Computed values

Calculations on the (010) surface of monoclinic ZrO2 (P21/c) (10.4 Å film) with SevenNet-l3i5 (machine-learned potential) yield a specific surface energy of 2.02 J/m2. When ZrO2 (monoclinic, P21/c) is measured, the mean surface energy is 1.9 J/m² (surface enthalpy, derived from experimental data).
Calculations on Te substituting for Se in ThOSe (P4/nmm) (1 in 8) with MACE-MPA-0 (machine-learned potential) yield a substitutional energy of 1.09 eV.
With PBE+D3(BJ), we obtain for a sheet of ZrGeTe4 (Cmc21) (1 layer) an energy of cleavage of 0.54 J/m2.
With GGA-PBE, we obtain for Nb2O5(010) surface (Pmmn, no. 59) (19.3 Å film) an E_vac − E_CBM of 4.83 eV. In the lab, Nb2O5 (phase not stated) shows an electron affinity of 4.25 eV (from conduction band minimum versus vacuum).
Calculations on VTaNbC3 (Imm2, no. 44) with GGA-PBEsol yield a formation energy of -0.57 eV per atom.
Calculations on TaVC2(10-10) surface (R-3m, no. 166) (4.4 Å film) with r2SCAN meta-GGA yield a specific surface energy of 3.74 J/m2.
Calculations on a two-dimensional structure of ordered Sb2Se2.5S0.5 with PBEsol+D3(BJ) yield an E_vac − E_CBM of 4.59 eV.
Calculations on BaAg2TiS4(010) surface (I222, no. 23) (3.5 Å film) with rev-vdW-DF2 yield a calculated Eg (direct) of 1.801 eV.
With MACE-MPA-0 (machine-learned potential), we obtain for Pb6S5Se (P-3m1, no. 164) a Voigt–Reuss–Hill shear modulus of 24.32 GPa, a VRH Young's modulus of 62.53 GPa, an elastic stiffness c11 of 79.30 GPa, an elastic stiffness c12 of 28.32 GPa, an elastic stiffness c13 of 38.32 GPa and an elastic stiffness c33 of 69.59 GPa.
Calculations on PtSn4 (Ccce, no. 68) with GGA-PBE yield a formation energy of -0.29 eV per atom.
Calculations on Y2ScAlO6(11-20) surface (P-6m2, no. 187) (3.5 Å film) with GGA-PBEsol yield a specific surface energy of 1.04 J/m2.
With GGA-PBE, we obtain for ordered HgSe0.5Te0.5(11-20) surface (R3m, no. 160) (9.0 Å film) an ionization potential of 5.05 eV.